Formula, Symmetry, System, Functional, Remark, ²⁹Si a_iso [MHz], ²⁹Si anisotropic HFCC A_aniso (A∥ = A_iso + 2A_aniso) [MHz]
diamond cubic Si, "Fd-3m, #227", "Se(Si), charge +1, spin 1/2, about Td symmetry, nucleus: Si with 4 Si at 2.35 to 2.36 Å, 3.86 Å from the atom with the most spin, mean of 12 alike", DD-PBE0 on HSE06 geometries, the isotropic part lacks core polarization, -3.41, -0.46
4H-SiC, -, "Si(C)–H(i) center, 4H polytype, charge 0, spin 1/2, on the hexagonal site of C, about Cs symmetry, nucleus: Si with 1 H at 1.66 Å and 4 Si at 2.15 to 2.19 Å, part of the defect, 1.66 Å from the atom with the most spin", DD-PBE0 on HSE06 geometries, this charge is never the stable one; the isotropic part lacks core polarization, -36.1, -10.8